At the DFT-r2SCAN level, lithium magnesium alanate (LiMgAl3H12) (P21/c, No. 14) shows an energy above the hull (EAH) of 39 meV per atom, an E_coh per atom of 2.60 eV/atom and a density of 0.99 g/cc.
At the DFT-r2SCAN level, Au3Ga2Bi2 (C2/m, No. 12) shows an average partial charge on gold by Bader partitioning of -0.72 e, an average partial charge on gallium by Bader partitioning of 0.65 e and an average partial charge on bismuth by Bader partitioning of 0.43 e.